Q: What does DFT (PBEsol) give for YCu [No. 221]?
A: The density is 6.30 g/cm³ and the states at Fermi level is 0.56 per eV per atom.

Task: estimate the r2SCAN+rVV10 result for BaMgSe2 [No. 36].
Answer: net magnetic moment 0.0 μB/atom

Q: What does r2SCAN meta-GGA give for LaIr3Zn2 [No. 191]?
A: The volume is 17 Å³/atom.

Task: estimate the r2SCAN meta-GGA result for BaCa7Br8F8 [No. 25].
Answer: electronic permittivity by r2SCAN 3.13

Q: What does r2SCAN meta-GGA give for W3Be2 [No. 127]?
A: The volume is 12 Å³/atom.

Task: estimate the r2SCAN+rVV10 result for CsCl-type LuRh.
Answer: net magnetic moment 0.0 μB/atom

Q: What does r2SCAN+U give for ε-iron sesquioxide?
A: The spin-phonon shift at Γ is 54 cm⁻¹ and the lowest optical vibration at Γ in either order is 72 cm⁻¹.

Task: estimate the G0W0 with spin-orbit coupling result for NaSr2SbO [No. 123].
Answer: theoretical band gap 1.4 eV

Q: What does DFT (PBEsol) give for ZrNiBe4 [No. 187]?
A: The density is 4.81 g/cm³ and the states at Fermi level is 0.35 per eV per atom.

Q: What does r2SCAN meta-GGA give for K3TlF4 [No. 221]?
A: The net magnetic moment is 0.0 μB/atom.

Q: What does DFT (PBEsol) give for Ni3CdInS2 [No. 166]?
A: The states at Fermi level is 0.44 per eV per atom.

Task: estimate the r2SCAN+rVV10 result for KBeBO3 [C2/m].
Answer: net magnetic moment 0.0 μB/atom

Q: What does r2SCAN meta-GGA give for CaRh3B2 [No. 191]?
A: The highest vibration at Γ, without the longitudinal shift is 604 cm⁻¹, the lowest optical vibration is 114 cm⁻¹ and the frequency of Ca in step with its own copies is 153 cm⁻¹.

Task: estimate the r2SCAN+rVV10 result for MgO2 [Pnnm].
Answer: density 3.28 g/cm³, energy above competing phases 138 meV/atom and cohesive energy 4.41 eV/atom
Experimentally, MgO2 (Pa-3) has a density of 3.3 g/cm³ and a cohesive energy of 303.6 kcal/mol (single crystal, atomization enthalpy at 298.15 K).

Q: What does r2SCAN meta-GGA give for SrCu2O2 [I41/amd] (gap: HSE06, wavelength: 589, thickness: 500)?
A: The theoretical Kane energy of the transition across the least direct gap is 3.58 eV.

Task: estimate the PBE, from the optical spectrum result for SrIr2Si2 [No. 139] (wavelength: 800, thickness: 10).
Answer: plasma energy of the free electrons 4.07 eV

Task: estimate the r2SCAN meta-GGA result for Tc4Pt2H [No. 8].
Answer: density 14.66 g/cm³, energy above competing phases 119 meV/atom, cohesive energy 5.66 eV/atom and states at Fermi level 0.65 per eV per atom

Task: estimate the r2SCAN+rVV10, for one domain at 0 K result for InPS4 [No. 82].
Answer: size of the longitudinal piezoelectric coefficient d along c 0.0 pC/N

Task: estimate the r2SCAN meta-GGA result for LaAg(CO3)2 [R3].
Answer: net magnetic moment 0.0 μB/atom

Task: estimate the r2SCAN with spin-orbit coupling result for barium monogermanide (BaGe) [No. 63].
Answer: inversion energy by r2SCAN (negative if inverted) -2.01 eV

Task: estimate the DFT (PBEsol) result for PdAsS [No. 198] (wavelength: 633, thickness: 10).
Answer: least plasma energy over polarisations 3.14 eV, reflectance at 633 nm 47 %, plasmonic quality −ε1/ε2 at 633 nm 0.00, lightness L* 70, redness a* 5 and yellowness b* -6

Q: What does r2SCAN meta-GGA give for Sc2O2S [P-3m1]?
A: The density is 3.79 g/cm³ and the energy above competing phases is 7 meV/atom.

Task: estimate the r2SCAN meta-GGA result for MgNiF6 [No. 148].
Answer: volume 11 Å³/atom

Task: estimate the r2SCAN+rVV10 result for Sc2ReIn [No. 225].
Answer: density 8.58 g/cm³, energy above competing phases 192 meV/atom, cohesive energy 5.04 eV/atom and states at Fermi level 0.45 per eV per atom

Task: estimate the r2SCAN meta-GGA result for Ba2MnZnSb2F2 [No. 115] (remark: or more).
Answer: hole mass in the heaviest direction 50 mₑ

Task: estimate the r2SCAN meta-GGA result for LiZnP [F-43m].
Answer: static dielectric constant 14
In the lab, LiZnP (F-43m) shows a static permittivity of 9.6 (zincblende).

Q: What does r2SCAN+rVV10 give for CaHf2N3 [P-3m1]?
A: The volume is 12 Å³/atom.

Q: What does r2SCAN+rVV10 give for CsHg2I5 [I4/mcm]?
A: The formation energy is -0.7 eV/atom.

Q: What does r2SCAN meta-GGA give for NiPdSb2 [No. 164]?
A: The formation energy is -0.3 eV/atom.

Q: What does r2SCAN meta-GGA give for PaWBeB [P212121]?
A: The volume is 14 Å³/atom.

Q: What does at 0 K, the Pockels tensor give for KLaTiO4 [No. 129]?
A: The largest clamped Pockels coefficient r is 0.00 pm/V, the largest clamped n³r over the permittivity along the field is 0.00 pm/V and the clamped n³r in the best direction is 0.0 pm/V.

Task: estimate the r2SCAN meta-GGA result for YNiSi [No. 62].
Answer: density 5.73 g/cm³, energy above competing phases 9 meV/atom, cohesive energy 5.31 eV/atom and states at Fermi level 0.55 per eV per atom